Computed values

1. N2H4 on chlorinated monoclinic HfO2(-111) with 2.3 terminal and 6.9 bridging Cl per nm², coverage 0.76 per nm², intact: r2SCAN+rVV10 minimum N-Hf distance between adsorbate N and surface Hf 2.61 Å, shortest H···Cl hydrogen-bond distance (adsorbate N-H donor) 2.55 Å, largest Δd(N-N) on adsorption 0.017 Å, largest-magnitude change in N-H bond length on adsorption (signed) 0.009 Å